Calculations on orthorhombic Ba16HgPt7O24 (space group Cmmm, No. 65) with HSE06 yield an enthalpy of formation of -2.02 eV atom⁻¹.
Calculations on kyawthuite (BiSbO4) (space group C2/c, No. 15) with r2SCAN yield an enthalpy of formation of -1.51 eV atom⁻¹.
With r2SCAN+rVV10, we obtain for orthorhombic BaLa2GeSe2 (space group Pmma, No. 51) an enthalpy of formation of -1.88 eV atom⁻¹.
With r2SCAN+rVV10, we obtain for trigonal Tb7As3Se6 (space group P-31m, No. 162) an enthalpy of formation of -2.05 eV atom⁻¹.
With r2SCANh, we obtain for NaBa31Ti7PN32 (space group P1) an enthalpy of formation of -0.99 eV atom⁻¹.
Calculations on TaNi2Ir (space group I4/mmm) with r2SCAN yield an enthalpy of formation of -0.42 eV atom⁻¹.
Calculations on cubic Sc3AsSe3 (space group I4_132, No. 214) with r2SCAN yield an enthalpy of formation of -1.85 eV atom⁻¹.
With r2SCAN, we obtain for monoclinic Tc3Ge (space group C2/m, No. 12) an enthalpy of formation of -0.09 eV atom⁻¹.